According to HSE06, a neutral Hf vacancy in Hf₄NbN₅ (I4/m, #87) (supercell of 30 atoms) has a N(E) within ~0.4 eV of E_F of 0.213 states/eV per atom. According to r2SCAN, neutral Xe at an interstitial site in ordered RuCl₂.₅I₀.₅ (Amm2, #38) (supercell of 32 atoms) has a N(E) within ~0.4 eV of E_F of 0.564 states/eV per atom. According to r2SCAN, the (100) surface plane of BaSc₂As₂ (I4/mmm, #139) (4.4 Å thick layer) (remark: doubtful: so small a gap may close between the k-points) has a calculated bandgap energy of 0.03 eV. According to r2SCAN, the (11-20) surface plane of NiCu₃Al₆ (P3m1, #156) (8.2 Å thick layer) has a N(E) within ~0.2 eV of E_F of 0.255 states/eV per atom. According to BEEF-vdW, a Co-on-Zn substitution (4-fold site) in Sr₂Au₄Zn₃Ga (C222, #21) (1/9 substitution) has a N(E) within ~0.4 eV of E_F of 0.492 states/eV per atom, a near-E_F spin polarization of -12.14 %, a M_tot per cell of 1.204 μB and a maximum site-projected spin moment of 1.575 μB. At the optB88-vdW level, YIrSi (Pnma) shows a N(E) within ~0.4 eV of E_F of 0.455 states/eV per atom. At the PBEsol level, CaAg₂GeS₄ (I222, #23) shows a wavenumber of the lowest-lying optical phonon at the Brillouin zone centre (negative if imaginary) of 46.57 cm^-1. According to r2SCAN+D3(BJ)-ATM, the (001) surface of YZr4N4 (I4/m) (6.8 Å film) has a work function φ of 2.22 eV. At the r2SCAN+SOC level, a neutral Ta vacancy (site 1 of 3) in Ti5Ta3C4 (Cm) (24-atom cell, from the pure elements) shows a ΔE_f of 4.14 eV. At the r2SCAN level, rocksalt InSe shows a N(E) within ~0.4 eV of E_F of 0.424 states/eV per atom. According to HSE06, BaIrNiZn (R3m, #160) has a N(E) within ~0.2 eV of E_F of 0.427 states/eV per atom and a Fermi velocity averaged over the Fermi surface of 5.133 10⁵ m/s. At the r2SCAN level, neutral antisite Mg on the Sn sublattice in MgAu₂Sn (P4/mmm, #123) (supercell size: 32 atoms, reference: pure elements) shows a ΔE_f of -1.08 eV. At the r2SCAN+D3(BJ)-ATM level, the (10-11) surface of Hf2CN4 (P-3m1) (14.2 Å film) shows a calculated bandgap energy of 3.00 eV. According to HSE06, the (100) surface plane of BeZnSn₂As₄ (I-42m, #121) (14.4 Å thick layer) has an E_vac − E_VBM of 4.56 eV. At the PET-OMAD-S (machine-learned potential) level, a neutral H interstitial in Ti6TaAlC4 (P-6m2) (48-atom cell, from the pure elements) shows a ΔE_f of -0.99 eV. According to HSE06, a neutral In vacancy in Zr₃InC (Pm-3m, #221) (supercell size: 40 atoms, reference: pure elements) (remark: doubtful: it includes the strain energy of another functional's geometry) has a ΔE_f of 3.94 eV. According to PBEsol, a Zn-on-Al substitution (12-fold site) in HfFe₄Al₈ (I4/mmm, #139) (1/32 substitution) has a N(E) within ~0.4 eV of E_F of 0.547 states/eV per atom, a near-E_F spin polarization of -17.28 %, a M_tot per cell of 18.39 μB and a maximum site-projected spin moment of 1.323 μB. At the BEEF-vdW level, a neutral Mo vacancy in ordered W₂.₅Mo₀.₅Al (P-4m2, #115) (supercell of 32 atoms) shows a N(E) within ~0.4 eV of E_F of 0.479 states/eV per atom. According to PBEsol, the (11-20) surface plane of Hf₄SbAs₂P (P-6m2, #187) (5.6 Å thick layer) has a calculated bandgap energy of 0.00 eV. At the r2SCAN level, a neutral Li interstitial in PtPbAsO6 (P312) (27-atom cell) shows a largest atomic shift in the host crystal of 0.224 Å. According to HSEsol, the (11-20) surface plane of MgSc₄AgZn₂ (R-3m, #166) (11.9 Å thick layer) has a N(E) within ~0.2 eV of E_F of 0.699 states/eV per atom. At the HSE06 level, ordered Sn₀.₁₂₅Si₀.₈₇₅ (P2/m, #10) shows a calculated widest gap in the density of states around E_F of 0.840 eV and a calculated energy gap between occupied and unoccupied states of 0.840 eV. At the PBEsol level, NbW₂Mo₄ (Fmmm, #69) shows a Debye temperature Θ_D from the average sound velocity of 412.3 K. At the PBEsol level, a Si-on-B substitution in BaScB₂O₆ (R-3, #148) (1/8 substitution) shows a N(E) within ~0.4 eV of E_F of 0.420 states/eV per atom.